Simulation summary

When BaSnAs2 (I4/mcm) is calculated with r2SCAN+rVV10, the atomic volume is 28 Å³ per atom.
We ran r2SCAN on rhombohedral LaNi2Rh (No. 166) and found that its atomic volume is 16 Å³ per atom.